GeBi2Te4 on phosphorene by r2SCAN+rVV10 with HSE06 band edges -> band offset CBM(GeBi2Te4) − CBM(phosphorene) -0.970 eV
AlCuTeSe (space group Cc) by GW (G0W0 from r2SCAN) -> computed minimum direct band gap 2.33 eV, computed SOC-corrected band gap 2.27 eV, computed minimum vertical band gap in the presence of SOC 2.27 eV
Rb4Pr3BiS8 (rubidium praseodymium bismuth sulfide) (space group R-3m) by HSE06 hybrid DFT (remark: 4f levels left out) -> computed SOC-corrected band gap 2.98 eV
amorphous Al1O0.6N0.6 on InP by r2SCAN with hybrid band edges (remark: a learned potential made the glass; this method failed its lab check) -> band offset VBM(InP) − VBM(Al1O0.6N0.6) 1.559 eV
R-3m TlSbTe2(11-20) on C2/m As2Te3(001) by r2SCAN+rVV10 -> interfacial dipole shift -0.35 eV
LiPt2CdH (lithium platinum cadmium hydride) (space group P4/mmm) by r2SCAN meta-GGA -> V_zz at the Pt nucleus 22.5 ×10²¹ V/m², platinum electric field gradient (EFG) asymmetry parameter 0.48
Ni2Cu intermetallic (space group Cmcm) by r2SCAN+SOC -> anisotropy constant K 0.28 MJ/m³, E_MCA 0.028 meV per magnetic atom, μ₀H_K 1.7 T, dimensionless magnetic hardness (κ) 1.43, theoretical (BH)_max 34 kJ/m³
NiPt (space group Cmcm) by r2SCAN+SOC -> μ_orb of Ni (spins ∥ c) 0.035 μ_B, m_orb(Ni) for M ∥ b 0.022 μ_B
SnHgAg2Te3S (space group Cm), nitrogen at the tellurium position, at (0.12, 0.24, 0.73) on the 4b Wyckoff position by HSE06 hybrid DFT -> (0/−1) charge transition level above the VBM 0.03 eV, (0/−1) charge transition level below the CBM 0.52 eV
amorphous Nb2Zr2O9 gate dielectric on 4H-SiC by r2SCAN meta-GGA (remark: a learned potential made the glass) -> volumetric mass density of the gate dielectric 4.504 g/cm^3, insulator ε_∞ 4.308
Y5Ir4Pd intermetallic (space group P4/mmm) by r2SCAN meta-GGA -> universal elastic anisotropy index 1.2
LaGaO3 (010) with a Nb (110) overlayer by r2SCAN+rVV10 with HSE06 band edges (remark: the interface didn't stay intact) -> n-type barrier height 1.96 eV